Simulation summary

monoclinic HfMoSb4 (space group Cm); LDA; total magnetic moment per atom: 0.0 μB per atom
Sr3Ga2O6 (space group Pbcn); r2SCAN; total magnetic moment per atom: 0.0 μB per atom
tetragonal Cd5OSe4 (space group I-4m2); r2SCAN; total magnetic moment per atom: 0.0 μB per atom
tetragonal Tl4PbSe3 (space group I4/mcm); r²SCAN+rVV10; total magnetic moment per atom: 0.0 μB per atom
Zr3AuS (space group Cmcm); r²SCAN+rVV10; total magnetic moment per atom: 0.0 μB per atom
zinc telluride; HSE06; total magnetic moment per atom: 0.0 μB per atom
CuGa3As2Te2 (space group C2); r2SCAN; total magnetic moment per atom: 0.0 μB per atom
NaSrBP2O8 (space group Cc); r2SCAN; total magnetic moment per atom: 0.0 μB per atom
Eu2Ni2SiC (space group Immm); r2SCAN; total magnetic moment per atom: 0.0 μB per atom
monoclinic ZrSi2O6 (space group C2/c); HSE06; total magnetic moment per atom: 0.0 μB per atom
monoclinic SbB3O6 (space group C2); r2SCAN; total magnetic moment per atom: 0.0 μB per atom
trigonal MnHfCl6 (space group P-31c); r²SCAN+U+rVV10 (remark: the magnetic order is undecided); total magnetic moment per atom: 0.0 μB per atom
hexagonal LaMg4Cu (space group P-62m); r2SCAN; total magnetic moment per atom: 0.0 μB per atom
KTbS2 (space group R-3m); r2SCAN (remark: 4f moments left out); total magnetic moment per atom: 0.0 μB per atom
MnP-type molybdenum monoarsenide; PBEsol; total magnetic moment per atom: 0.0 μB per atom
orthorhombic CuGeAsSe (space group Pca2_1); HSE06; total magnetic moment per atom: 0.0 μB per atom
tetragonal PtInGe (space group P4/nmm); r²SCAN+rVV10; total magnetic moment per atom: 0.0 μB per atom
hexagonal K6MgTe4 (space group P6_3mc); r²SCAN+rVV10; total magnetic moment per atom: 0.0 μB per atom
NdYI3 (space group C2/m); r²SCAN+rVV10 (remark: 4f moments left out); total magnetic moment per atom: 0.0 μB per atom
BaBiO(BO3) (space group Pnma); HSE06; total magnetic moment per atom: 0.0 μB per atom
orthorhombic Ti4AgIn (space group Cmmm); r2SCAN; total magnetic moment per atom: 0.0 μB per atom
YGe3 (space group Cmcm); r2SCAN; total magnetic moment per atom: 0.0 μB per atom
La4O4Se3 (space group Amm2); r²SCAN+rVV10; total magnetic moment per atom: 0.0 μB per atom
monoclinic In2Ti2O7 (space group C2/m); HSE06; total magnetic moment per atom: 0.0 μB per atom